Simulation summary

[RPBE-D3//r2SCAN+rVV10] bis(1-dimethylamino-2-propoxo)copper adsorbed on α-cristobalite SiO2(101) with 4.9 single silanols per nm², molecular adsorption, coverage 0.61 nm⁻² (remark: the same calculation in r2SCAN+rVV10 missed its lab check): adsorption energy (negative if bound) = -1.77 eV
[PBEsol ΔSCF on r2SCAN+rVV10 geometries] pristine rhodium (111) substrate, C atom (in C4MoO4; bonded to O and Mo; one of 2 alike) of reacted Mo(CO)6 (split into C4MoO4 (on Rh) and 2 × CO (on Rh)), surface concentration Γ = 1.01 nm⁻² (remark: not checked against measurements; other products may be lower): core-level C 1s binding-energy shift (relative to C bonded to O and Mo in gaseous hexacarbonylmolybdenum, after adding the adsorbate-free surface's work function) = -2.95 eV
[HSE06 on r2SCAN geometries] β-Ga₂O₃ (C2/m) with 8.33% Zr occupancy of the Ga sublattice (N_Zr = 3.2×10²¹ cm⁻³), neutral dopant in a periodic supercell, site coordinated by 6 O, undoped r2SCAN lattice parameters, without SOC (remark: not checked against measurements; one dopant per cell can't show mixed charge states): number of free electrons per dopant = 1
[r2SCAN+rVV10] clean (110) surface of molybdenum, diethyl disulfide adsorbed, 1.12 nm² supercell: change in the cell's dipole moment on adsorption (positive if its positive end points outward) = 0.34 e Å, change in work function on adsorption = -0.58 eV, zero-point correction to the adsorption energy = -0.05 eV, harmonic entropy of adsorption (250 °C, 1 bar) = -180 J/(mol K)